DFT results

When gaseous Hf(OMe)4(thf)⁺ (doublet, cation of: tetramethoxo(tetrahydrofuran)hafnium) is calculated with ωB97X-D3(BJ), the shortest center-to-ligand Hf-O distance is 1.912 angstrom, the maximum centre-to-ligand Hf–O distance is 2.274 angstrom, the smallest angle subtended at hafnium by two bonded oxygen atoms is 81 ° and the largest O–Hf–O bond angle is 173 °.